Simulation summary

Pt3Cd (space group Pm-3m)
functional: SCAN
average volume per atom: 15.6 Å³/atom